DFT results

Task: estimate the DFT (r2SCAN) result for H at an interstitial site in amorphous InGaZnO4 formed by cooling at 3 K/ps (charge -1, hydroxyl O bonded to Zn at 2.07 Å and In at 2.23 and 2.47 Å, next O at 2.27 Å from H) (remark: a learned potential made the glass; this method's wavenumbers just missed their lab check).
Answer: O-H stretching mode frequency (harmonic) 3610 cm^-1, O–H bond distance 0.974 angstrom and Bader net charge on hydrogen 0.57 e